DFT results

A two-dimensional structure of CaPb2Br6 was studied in HISS, where its electron affinity equals 3.67 eV.